Simulation summary

According to RPBE on rescaled r2SCAN geometries, an interstitial Cl atom (Cl_{i}) in titanium diboride (TiB2) [No. 191] (p(HCl) = p(H2) = 1 bar, assuming no compound formation) (remark: not checked against measurements) has a log₁₀ solubility of Cl (Cl/host atomic ratio) at 100 °C of -178.1, a log₁₀ solubility of Cl (Cl/host atomic ratio) at 400 °C of -101.3 and a log₁₀ solubility of Cl (Cl/host atomic ratio) at 800 °C of -65.6.

At the r2SCAN level, an interstitial Cl atom (Cl_{i}) in diniobium nitride (Nb2N) [No. 162] (Cl kicks out one N and occupies its site, Cl2 partial pressure of 1 bar, neglecting compound formation) (remark: not checked against measurements; the lowest interstitial has a host atom off its site, which may take a high barrier to reach; in the undisturbed crystal it would dissolve less, bind to vacancies more strongly and perhaps move faster) shows a log₁₀ solubility of Cl (Cl/host atomic ratio) at 100 °C of -55.1, a log₁₀ solubility of Cl (Cl/host atomic ratio) at 400 °C of -32.7 and a log₁₀ solubility of Cl (Cl/host atomic ratio) at 800 °C of -22.2.